{"formula": "single Cu adatom at an Co-substituted A-type step of Cu(111), with every second edge atom replaced by Co", "xc": "RPBE", "remark": "the same calculation in r2SCAN+rVV10 missed its lab check on barriers; the added element's arrangement is assumed", "upper-terrace diffusion barrier (hopping) [eV]": 0.070, "edge-diffusion activation barrier at the lower step edge (hop mechanism) [eV]": 0.343, "downhill hopping barrier across the step, from the upper edge [eV]": 0.473, "E_ES (hopping), descent saddle relative to terrace saddle [eV]": 0.280, "step-descent barrier by exchange, from the upper step edge [eV]": 0.358, "Ehrlich–Schwoebel barrier for exchange (step-descent saddle energy minus terrace saddle energy) [eV]": 0.165}
{"formula": "single Ru adatom at an A step (with a square microfacet), with Zn in every third site of its edge, of Ru(0001)", "xc": "RPBE", "remark": "the same calculation in r2SCAN+rVV10 missed its lab check on barriers; the adatom is metastable, as it's lower once it enters or rearranges the surface; the added element's arrangement is assumed", "upper-terrace diffusion barrier (hopping) [eV]": 0.801, "edge-diffusion activation barrier at the lower step edge (hop mechanism) [eV]": 1.476, "downhill hopping barrier across the step, from the upper edge [eV]": 0.935, "E_ES (hopping), descent saddle relative to terrace saddle [eV]": 0.436, "step-descent barrier by exchange, from the upper step edge [eV]": 0.494, "Ehrlich–Schwoebel barrier for exchange (step-descent saddle energy minus terrace saddle energy) [eV]": -0.005}
{"formula": "a single Mo adatom at a close-packed step, with Ni in every second site of its edge, of Mo(110)", "xc": "r²SCAN+rVV10", "remark": "this method missed its lab check on barriers; the adatom is metastable, as it's lower once it enters or rearranges the surface; the slab's magnetism may be an artefact; the added element's arrangement is assumed", "upper-terrace diffusion barrier (hopping) [eV]": 0.656, "edge-diffusion activation barrier at the lower step edge (hop mechanism) [eV]": 0.702, "step-descent barrier by exchange, from the upper step edge [eV]": 0.197, "Ehrlich–Schwoebel barrier for exchange (step-descent saddle energy minus terrace saddle energy) [eV]": 0.119}
{"formula": "single Ir adatom at an Ta-substituted A-type step of Ir(111), with every second edge atom replaced by Ta", "xc": "PBEsol", "remark": "the same calculation in r2SCAN+rVV10 missed its lab check on barriers; the added element's arrangement is assumed", "upper-terrace diffusion barrier (hopping) [eV]": 0.512, "edge-diffusion activation barrier at the lower step edge (hop mechanism) [eV]": 1.370, "downhill hopping barrier across the step, from the upper edge [eV]": 0.642, "E_ES (hopping), descent saddle relative to terrace saddle [eV]": -0.764, "step-descent barrier by exchange, from the upper step edge [eV]": 0.548, "Ehrlich–Schwoebel barrier for exchange (step-descent saddle energy minus terrace saddle energy) [eV]": -0.858}
{"formula": "isolated Cu adatom at the A step of stepped Co(0001) (square microfacet)", "xc": "RPBE", "remark": "the same calculation in r2SCAN+rVV10 missed its lab check on barriers", "upper-terrace diffusion barrier (hopping) [eV]": 0.067, "edge-diffusion activation barrier at the lower step edge (hop mechanism) [eV]": 0.261, "downhill hopping barrier across the step, from the upper edge [eV]": 0.446, "E_ES (hopping), descent saddle relative to terrace saddle [eV]": 0.374, "step-descent barrier by exchange, from the upper step edge [eV]": 0.596, "Ehrlich–Schwoebel barrier for exchange (step-descent saddle energy minus terrace saddle energy) [eV]": 0.524}
{"formula": "a single Rh adatom at a B step (with a triangular microfacet), with Ni in every second site of its edge, of Rh(111)", "xc": "RPBE", "remark": "the same calculation in r2SCAN+rVV10 missed its lab check on barriers; the program warned about an electronic state; functionals disagree on its spin; the slab's magnetism may be an artefact; the added element's arrangement is assumed", "upper-terrace diffusion barrier (hopping) [eV]": 0.177, "downhill hopping barrier across the step, from the upper edge [eV]": 0.566, "step-descent barrier by exchange, from the upper step edge [eV]": 0.179}
{"formula": "a single Ru adatom at a close-packed step of W(110)", "xc": "RPBE", "remark": "the same calculation in r2SCAN+rVV10 missed its lab check on barriers", "upper-terrace diffusion barrier (hopping) [eV]": 0.892, "edge-diffusion activation barrier at the lower step edge (hop mechanism) [eV]": 0.650, "downhill hopping barrier across the step, from the upper edge [eV]": 1.402, "E_ES (hopping), descent saddle relative to terrace saddle [eV]": 0.822, "step-descent barrier by exchange, from the upper step edge [eV]": 1.545, "Ehrlich–Schwoebel barrier for exchange (step-descent saddle energy minus terrace saddle energy) [eV]": 0.965}
{"formula": "lone silver adatom at a close-packed Ag(100) step", "xc": "RPBE", "remark": "the same calculation in r2SCAN+rVV10 missed its lab check on barriers", "upper-terrace diffusion barrier (hopping) [eV]": 0.369, "edge-diffusion activation barrier at the lower step edge (hop mechanism) [eV]": 0.220, "downhill hopping barrier across the step, from the upper edge [eV]": 0.438, "E_ES (hopping), descent saddle relative to terrace saddle [eV]": 0.109, "step-descent barrier by exchange, from the upper step edge [eV]": 0.449, "Ehrlich–Schwoebel barrier for exchange (step-descent saddle energy minus terrace saddle energy) [eV]": 0.120}
{"formula": "single Al adatom at a B-type step on Al(111) with Si in every other edge site", "xc": "r²SCAN+rVV10", "remark": "this method missed its lab check on barriers; the added element's arrangement is assumed", "upper-terrace diffusion barrier (hopping) [eV]": 0.125, "edge-diffusion activation barrier at the lower step edge (hop mechanism) [eV]": 0.407, "downhill hopping barrier across the step, from the upper edge [eV]": 0.014, "E_ES (hopping), descent saddle relative to terrace saddle [eV]": -0.224, "step-descent barrier by exchange, from the upper step edge [eV]": 0.087, "Ehrlich–Schwoebel barrier for exchange (step-descent saddle energy minus terrace saddle energy) [eV]": -0.150}
{"formula": "single Pt adatom at an A-type step on Pt(111)", "xc": "RPBE", "remark": "the same calculation in r2SCAN+rVV10 missed its lab check on barriers", "upper-terrace diffusion barrier (hopping) [eV]": 0.264, "edge-diffusion activation barrier at the lower step edge (hop mechanism) [eV]": 0.786, "downhill hopping barrier across the step, from the upper edge [eV]": 0.355, "E_ES (hopping), descent saddle relative to terrace saddle [eV]": -0.166, "step-descent barrier by exchange, from the upper step edge [eV]": 0.312, "Ehrlich–Schwoebel barrier for exchange (step-descent saddle energy minus terrace saddle energy) [eV]": -0.208}
{"formula": "single Au adatom at an A-type step on Au(111)", "xc": "PBEsol", "remark": "the same calculation in r2SCAN+rVV10 missed its lab check on barriers", "upper-terrace diffusion barrier (hopping) [eV]": 0.141, "edge-diffusion activation barrier at the lower step edge (hop mechanism) [eV]": 0.529, "downhill hopping barrier across the step, from the upper edge [eV]": 0.317, "E_ES (hopping), descent saddle relative to terrace saddle [eV]": 0.011, "step-descent barrier by exchange, from the upper step edge [eV]": 0.275, "Ehrlich–Schwoebel barrier for exchange (step-descent saddle energy minus terrace saddle energy) [eV]": -0.031}